| Crystal | Symmetry | System | Functional | Remark | Result |
|---|---|---|---|---|---|
| Tl2ZrSe3 | P2_1/m | neutral vacant Zr site, simulation box of 24 atoms | PBEsol | - | calculated energy gap between occupied and unoccupied states 0.000 eV |
| TiSi2-type RuAl2 | - | Cl substituting for Ru, on 1 of 8 sublattice sites | LDA | - | calculated energy gap between occupied and unoccupied states 0.000 eV |
| SnGeSi4 | P3m1 | Mg substituting for Sn (next to 1 Ge and 3 Si), on 1 of 6 sublattice sites | r2SCAN | - | calculated energy gap between occupied and unoccupied states 0.000 eV |
| InNbO4 | P2/c | Ni substituting for In, on 1 of 4 sublattice sites | r²SCAN+rVV10 | - | calculated energy gap between occupied and unoccupied states 0.554 eV |
| YRhZn4 | F-43m | neutral vacant Rh site, simulation box of 24 atoms | revTPSS | - | calculated energy gap between occupied and unoccupied states 0.000 eV |
| Ga4NP3 | Pmm2 | - | WC | - | calculated energy gap between occupied and unoccupied states 0.000 eV |
| CuSiF6 | P-1 | O substituting for F (site 1 of 3), 16.7% O | WC | - | calculated energy gap between occupied and unoccupied states 0.445 eV |
| Ca6Sn2NF | I4/mmm | - | LDA | - | calculated energy gap between occupied and unoccupied states 0.044 eV |
| Cd2HgO3 | Cm | neutral vacant Cd site, simulation box of 30 atoms | PBEsol0 | - | calculated energy gap between occupied and unoccupied states 1.229 eV; net spin magnetization integrated over the cell 2 Bohr magnetons; highest spin magnetic moment among all atomic sites 0.598 Bohr magnetons |
| Cd3HgS2Se2 | R3m | - | rev-vdW-DF2 | - | calculated energy gap between occupied and unoccupied states 0.096 eV |
| Sr2CuSi2O7 | P-42_1m | - | HSE06 | - | calculated energy gap between occupied and unoccupied states 3.704 eV; highest spin magnetic moment among all atomic sites 0.789 Bohr magnetons |
| InAsS | P21/m | Ge substituting for In, 1 in 8 | vdW-DF-cx | - | calculated energy gap between occupied and unoccupied states 0.000 eV |
| TlBr | P6_3/mmc | Hg substituting for Tl, on 1 of 18 sublattice sites | GW (G0W0 from r²SCAN) | - | calculated energy gap between occupied and unoccupied states 1.461 eV |
| InSiTe3 | P-31m | Re substituting for Si, 16.7% Re-doped | rVV10 | doubtful: the moment doesn't fit the electron count, so bands are partly filled on this k-mesh | calculated energy gap between occupied and unoccupied states 0.000 eV |
| Mo4SSeTe6 | Cm | neutral Te-on-Mo antisite (site 3 of 4), 24-atom cell | MGGAC | - | calculated energy gap between occupied and unoccupied states 0.000 eV |
| In6PAs3Sb2 | P-4m2 | - | HSEsol | - | calculated energy gap between occupied and unoccupied states 0.112 eV |